First-principles data

We ran rev-vdW-DF2//r²SCAN+rVV10 on the reaction Ru(EtCp)(dmpd) → C14H19Ru* + H* (by C-H scission; Ru(EtCp)(dmpd) = (2,4-dimethylpentadienyl)(ethylcyclopentadienyl)ruthenium) at a full inhibitor layer of bis(dimethylamino)dimethylsilane (bound by SiMe2(NMe2)2 → SiC6H17N2* + ½ H2; 1.9 per nm²), less one molecule per cell, on bare Ru(0001) (1.57 nm² cell) (remark: not checked against measurements) and found that its final-state energy with products adsorbed, relative to reactants at infinite separation is -1.36 eV. When the Cl-transfer step from adsorbed MoCl2 to the Mo(110) surface, MoCl2* → MoCl* + Cl* is calculated with RPBE//rev-vdW-DF2 (remark: this method puts whole depositions too far uphill), the reaction energy with each species adsorbed separately is 0.11 eV. We ran optB88-vdW//r²SCAN+rVV10 on the reaction [C4H9O3P]H* + HfCl4 → [C4H9O3P]HfCl3* + HCl at a full inhibitor layer of butylphosphonic acid (bound by BuPO3H2 + H* → PC4H10O3* + H2; 5.1 per nm²) on Si(100)-(2×1) with two H per dimer, one on each dimer atom (A = 1.18 nm² per cell) (remark: not checked against measurements; a chelated product may be lower) and found that its ΔE_rxn (separated reactants → separated products) is 1.92 eV. We ran ωB97M-V//r²SCAN+rVV10 on the reaction O-H* + Ru(EtCp)2 → O-Ru(EtCp)* + EtCpH (Ru(EtCp)2 = bis(ethylcyclopentadienyl)ruthenium) at a full inhibitor layer of butanoic acid (bound by nPrCOOH + OH* → C4H7O2* + H2O; 3.4 per nm²), less one molecule per cell, on OH-terminated amorphous SiO2 (4.1 OH nm⁻²) (A = 1.45 nm² per cell) (remark: not checked against measurements; one patch of a glass that a learned potential made; the separated products may be too high; the slab has a lower form) and found that its ΔE_rxn (separated reactants → separated products) is 1.69 eV. When the I-transfer step from adsorbed CH3CH2I to the Co(0001) surface, CH3CH2I* → C2H5* + I* is calculated with r²SCAN+rVV10//rev-vdW-DF2 (remark: not checked against measurements), the reaction energy with each species adsorbed separately is -1.60 eV. We ran optB88-vdW//r²SCAN+rVV10 on the reaction HfCp(OMe)3 → Hf(C5H5)(OMe)2* + OMe* (HfCp(OMe)3 = (cyclopentadienyl)trimethoxohafnium) on bare W(110) surface (A = 1.13 nm² per cell) (remark: not checked against measurements) and found that its final-state energy with products adsorbed, relative to reactants at infinite separation is -3.42 eV. When H loss from cyclo[CCCH2CH2CHCHCH2CH]* to the surface, giving cyclo[CCCH2CH2CCHCH2CH]* + H*, on Rh(211) is calculated with r²SCAN+rVV10//rev-vdW-DF2 (remark: not checked against measurements; the slab's lower magnetic state isn't used), the reaction energy with each species adsorbed separately is 0.29 eV. When acac* + CH3CH2OH* → Hacac* + CH3CH2O* on Ir(111) (Hacac: acetylacetone (enol), acac: acetylacetonate) is calculated with RPBE//rev-vdW-DF2 (remark: not checked against measurements), the reaction energy with each species adsorbed separately is 0.44 eV.